Simulation summary

Task: estimate the MS2 result for CaPdO3 (Cmcm).
Answer: mean electron mass 1.06 m_e

Q: What does PBEsol give for a (010)-oriented surface of SrPt2As2 (P21/c) (film 8.9 angstroms in thickness) (remark: doubtful: the cells may differ in a second way, such as a distortion that only some of them made, so their differences needn't come from the stated change)?
A: The surface energy is 0.77 J/m2.